First-principles data

[r²SCAN] Nb₃LaO₉ (C2/m): computed band gap = 2.32 eV; vs observed: Nb3LaO9 (perovskite): band gap = 3.22 eV
[HSE] Zn₂Ni₆C (P4/mmm): computed band gap = 0.00 eV
[HSE] SnMnF₆ (R3̄): computed band gap = 4.08 eV
[HSE] CsWCl6 (R-3): computed band gap = 1.44 eV
[HSE] magnesium germanium diphosphide (MgGeP₂) (P4̄m2): computed band gap = 1.03 eV; vs observed: MgGeP2 (sphalerite, F-43m): band gap = 2.0 eV
[HSE] C₃₀H₁₈F₄ (P1̄): computed band gap = 2.04 eV
[r²SCAN] Pd₄La₂Ge₃P (P4̄m2): computed band gap = 0.00 eV
[r²SCAN] Al₂ZnRh₄Y (P4/mmm): computed band gap = 0.00 eV
[r²SCAN] Fe₅HoP₃ (Pnma) (remark: 4f levels left out): computed band gap = 0.00 eV
[HSE] Cr₂MnSe₂S₂ (F4̄3m): computed band gap = 1.50 eV
[r²SCAN] Ga₃CoLa₆ (P2₁/c): computed band gap = 0.00 eV
[r²SCAN] bismuth antimonate (BiSbO₄) (Cmcm): computed band gap = 2.39 eV